We ran HSE06 + spin-orbit coupling on the In0.5625Ga0.4375As/In0.625Al0.375As0.5P0.5 heterojunction, strained to InP (001) and found that its conduction band offset (In0.625Al0.375As0.5P0.5 relative to In0.5625Ga0.4375As) is 0.584 eV, its valence band offset (In0.5625Ga0.4375As relative to In0.625Al0.375As0.5P0.5) is 0.396 eV, its calculated band gap of In0.5625Ga0.4375As is 0.601 eV and its calculated band gap of In0.625Al0.375As0.5P0.5 is 1.58 eV. We ran HSE06 + spin-orbit coupling on the In0.125Ga0.875N/In0.375Ga0.625N heterojunction, strained to In0.375Ga0.625N (0001) and found that its conduction band offset (In0.375Ga0.625N relative to In0.125Ga0.875N) is -0.438 eV, its calculated band gap of In0.125Ga0.875N is 2.41 eV and its calculated band gap of In0.375Ga0.625N is 1.87 eV. When In0.9375Ga0.0625As/In0.5Al0.5As0.9375Sb0.0625 on GaSb(001) is calculated with HSE06 + spin-orbit coupling, the conduction band offset (In0.5Al0.5As0.9375Sb0.0625 relative to In0.9375Ga0.0625As) is 0.588 eV, the valence band offset (In0.9375Ga0.0625As relative to In0.5Al0.5As0.9375Sb0.0625) is 0.0562 eV, the calculated band gap of In0.9375Ga0.0625As is 0.241 eV and the calculated band gap of In0.5Al0.5As0.9375Sb0.0625 is 0.884 eV. We ran HSE06 + spin-orbit coupling on Zn0.625Cd0.375Se/MgS on Zn0.625Cd0.375Se(001) and found that its conduction band offset (MgS relative to Zn0.625Cd0.375Se) is 1.01 eV, its valence band offset (Zn0.625Cd0.375Se relative to MgS) is 1.47 eV, its calculated band gap of Zn0.625Cd0.375Se is 1.85 eV and its calculated band gap of MgS is 4.33 eV. We ran a dielectric-dependent hybrid + spin-orbit coupling on the β-In0.25Ga1.75O3/β-Al0.75In0.5Ga0.75O3 heterojunction, strained to β-In0.25Ga1.75O3 (−201) and found that its conduction band offset (β-Al0.75In0.5Ga0.75O3 relative to β-In0.25Ga1.75O3) is 0.314 eV, its calculated band gap of β-In0.25Ga1.75O3 is 4.76 eV and its calculated band gap of β-Al0.75In0.5Ga0.75O3 is 4.96 eV. We ran HSE06 + spin-orbit coupling on the GaSb/In0.5625Al0.4375P heterojunction, strained to InAs0.0625P0.9375 (110) and found that its conduction band offset (In0.5625Al0.4375P relative to GaSb) is -0.0844 eV, its valence band offset (GaSb relative to In0.5625Al0.4375P) is 1.43 eV, its calculated band gap of GaSb is 0.416 eV and its calculated band gap of In0.5625Al0.4375P is 1.76 eV. We ran HSE06 + spin-orbit coupling on the InAs0.5625P0.4375/In0.5Al0.5As heterojunction, strained to InP (001) and found that its conduction band offset (In0.5Al0.5As relative to InAs0.5625P0.4375) is 0.487 eV, its valence band offset (InAs0.5625P0.4375 relative to In0.5Al0.5As) is 0.176 eV, its calculated band gap of InAs0.5625P0.4375 is 0.767 eV and its calculated band gap of In0.5Al0.5As is 1.43 eV. We ran HSE06 + spin-orbit coupling on the In0.4375Ga0.5625As/AlP0.6875Sb0.3125 heterojunction, strained to GaAs (001) and found that its conduction band offset (AlP0.6875Sb0.3125 relative to In0.4375Ga0.5625As) is 0.321 eV, its valence band offset (In0.4375Ga0.5625As relative to AlP0.6875Sb0.3125) is 0.319 eV, its calculated band gap of In0.4375Ga0.5625As is 0.784 eV and its calculated band gap of AlP0.6875Sb0.3125 is 1.42 eV. We ran HSE06 + spin-orbit coupling on the In0.1875Ga0.8125Sb/In0.0625Al0.875Ga0.0625As0.0625Sb0.9375 heterojunction, strained to GaSb (001) and found that its conduction band offset (In0.0625Al0.875Ga0.0625As0.0625Sb0.9375 relative to In0.1875Ga0.8125Sb) is 0.537 eV, its valence band offset (In0.1875Ga0.8125Sb relative to In0.0625Al0.875Ga0.0625As0.0625Sb0.9375) is 0.472 eV, its calculated band gap of In0.1875Ga0.8125Sb is 0.425 eV and its calculated band gap of In0.0625Al0.875Ga0.0625As0.0625Sb0.9375 is 1.43 eV. When GaAs0.5Sb0.5/AlAs on In0.02Al0.98As(110) is calculated with HSE06 + spin-orbit coupling, the conduction band offset (AlAs relative to GaAs0.5Sb0.5) is 0.0512 eV, the valence band offset (GaAs0.5Sb0.5 relative to AlAs) is 1.23 eV, the calculated band gap of GaAs0.5Sb0.5 is 0.707 eV and the calculated band gap of AlAs is 1.99 eV. We ran HSE06 + spin-orbit coupling on InAs/InP on InP(001) and found that its conduction band offset (InP relative to InAs) is 0.485 eV, its valence band offset (InAs relative to InP) is 0.581 eV, its calculated band gap of InAs is 0.319 eV and its calculated band gap of InP is 1.38 eV. Experiment gives the interface of InP with InAs a conduction band offset of 0.5 eV (InP's edge is the higher). When the InAs0.4375P0.5625/In0.875Ga0.125As0.125P0.875 heterojunction, strained to InP (001) is calculated with HSE06 + spin-orbit coupling, the conduction band offset (In0.875Ga0.125As0.125P0.875 relative to InAs0.4375P0.5625) is 0.155 eV, the valence band offset (InAs0.4375P0.5625 relative to In0.875Ga0.125As0.125P0.875) is 0.188 eV, the calculated band gap of InAs0.4375P0.5625 is 0.896 eV and the calculated band gap of In0.875Ga0.125As0.125P0.875 is 1.24 eV. When GaAs0.875Sb0.125/In0.3125Ga0.6875P on GaAs(001) is calculated with HSE06 + spin-orbit coupling, the conduction band offset (In0.3125Ga0.6875P relative to GaAs0.875Sb0.125) is 0.301 eV, the valence band offset (GaAs0.875Sb0.125 relative to In0.3125Ga0.6875P) is 0.603 eV, the calculated band gap of GaAs0.875Sb0.125 is 1.06 eV and the calculated band gap of In0.3125Ga0.6875P is 1.96 eV. We ran a dielectric-dependent hybrid + spin-orbit coupling on the NaSbO3/BiGa0.25Sc0.75O3 heterojunction, strained to SrTiO3 (001) (remark: this method failed a lab check: barrier for electrons) and found that its conduction band offset (BiGa0.25Sc0.75O3 relative to NaSbO3) is 1.86 eV. We ran HSE06 + spin-orbit coupling on In0.4375Ga0.5625P/ZnSe0.6875Te0.3125 on GaAs(110) (remark: this method failed a lab check: barrier for electrons) and found that its conduction band offset (ZnSe0.6875Te0.3125 relative to In0.4375Ga0.5625P) is 0.112 eV. We ran HSE06 + spin-orbit coupling on the InAs/AlAs0.1875Sb0.8125 heterojunction, strained to InP (001) and found that its conduction band offset (AlAs0.1875Sb0.8125 relative to InAs) is 1.04 eV, its valence band offset (InAs relative to AlAs0.1875Sb0.8125) is -0.160 eV, its calculated band gap of InAs is 0.319 eV and its calculated band gap of AlAs0.1875Sb0.8125 is 1.20 eV.